Zn$_7$Pt$_4$Ca$_3$ (0 0 1) (C2/m, no. 12) by learned potential, on a structure that it relaxed and DFT didn't → MLIP adsorption energy of H (MLIP-relaxed structure, no DFT relaxation) -0.22 eV, E$_{ads}$ of CO (MLIP energy and geometry, no DFT relaxation) -0.63 eV, E$_{ads}$(H) − E$_{ads}$(CO) (ML potential energies and geometry, not DFT-relaxed) 0.42 eV